cubic Ta [Im-3m], (001) facet, 8.3 Å thick by EAM (force field) => surface energy γ 2.03 J/m²; vs experiment: Ta (Im-3m): mean surface energy 2.5 J/m² (solid at melting point)
orthorhombic W2MoSi6 [C222], (001) facet, 19.9 Å thick by PBEsol (remark: doubtful: it includes the strain energy of another functional's geometry) => surface energy γ 2.26 J/m²
sinoite (Si2N2O), (010) facet, 8.3 Å thick by PET-OMat-S (machine-learned potential) => surface energy γ 2.06 J/m²
NaMnSb [P4/nmm], (100) surface, 8.7 Å film by MACE-MPA-0 (machine-learned potential) (remark: not the ground state) => surface energy γ 0.55 J/m²
monoclinic PdSeS [P21/c], (010) facet, 5.8 Å thick by PET-OMAD-S (machine-learned potential) => surface energy γ 0.45 J/m²
trigonal CdHgSeTe [P3m1], (11-20) facet, 4.5 Å thick by PBEsol => surface energy γ 0.16 J/m²
LuAlO3 [R3c], (11-20) surface, 7.9 Å film by MACE-MPA-0 (machine-learned potential) => surface energy γ 1.22 J/m²
rhombohedral ordered Hf0.5Zr0.5 [R-3m], (10-10) facet, 3.7 Å thick by PBE => surface energy γ 1.61 J/m²
TaNb [Pm-3m], (110) surface, 13.9 Å film by SevenNet-l3i5 (machine-learned potential) => surface energy γ 1.92 J/m²
MnCrGe2 [Fm-3m], (110) surface, 4.1 Å film by LDA => surface energy γ 1.21 J/m²
monoclinic Fe5Co2 [C2/m], (110) facet, 3.8 Å thick by PBEsol => surface energy γ 2.86 J/m²
orthorhombic Y2Sc3N5 [Immm], (010) facet, 9.4 Å thick by PBE => surface energy γ 1.01 J/m²
monoclinic PbSnTe2 [C2/m], (010) facet, 6.9 Å thick by PBE => surface energy γ 0.40 J/m²
rhombohedral LiNbS3 [R3c], (11-20) facet, 6.3 Å thick by PBEsol (remark: doubtful: it includes the strain energy of another functional's geometry) => surface energy γ 0.38 J/m²
O3-NaCoO2 [R-3m], (11-20) surface, 8.8 Å film by PET-OMAD-S (machine-learned potential) => surface energy γ 1.77 J/m²
trigonal InAlAsSb [P3m1], (11-20) facet, 10.8 Å thick by PBEsol => surface energy γ 0.52 J/m²
alpha-ScHO2 [Pnma], (010) surface, 4.9 Å film by MACE-MPA-0+D3(BJ) (machine-learned potential) => surface energy γ 1.78 J/m²
InGaP2 [P3m1], (11-20) surface, 6.0 Å film by LDA (remark: doubtful: it includes the strain energy of another functional's geometry) => surface energy γ 0.83 J/m²
orthorhombic ordered Sn0.5Si0.5O2 [Cmmm], (010) facet, 12.9 Å thick by LDA (remark: doubtful: it includes the strain energy of another functional's geometry) => surface energy γ 1.50 J/m²
LaLuO3 [P3m1], (11-20) surface, 7.5 Å film by PBE+D3 (remark: doubtful: it includes the strain energy of another functional's geometry) => surface energy γ 1.27 J/m²
α-PbF2 [Pnma], (010) surface, 3.9 Å film by PBEsol => surface energy γ 0.20 J/m²
TiP-type ZrAs, (11-20) facet, 9.5 Å thick by r2SCAN (remark: doubtful: it includes the strain energy of another functional's geometry) => surface energy γ 1.54 J/m²
orthorhombic CrNb2CN2 [Imm2], (010) facet, 8.6 Å thick by LDA (remark: doubtful: it includes the strain energy of another functional's geometry) => surface energy γ 1.94 J/m²
trigonal Ni2In3 [P-3m1], (0001) facet, 5.3 Å thick by LDA (remark: doubtful: it includes the strain energy of another functional's geometry) => surface energy γ 1.26 J/m²